First-principles data

BaAg2ZnGe (Imm2) / PET-OMat-S (machine-learned potential) (remark: doubtful: it relaxed to a cell whose proportions differ from the given one's by over 8%) / formation enthalpy -0.24 eV atom⁻¹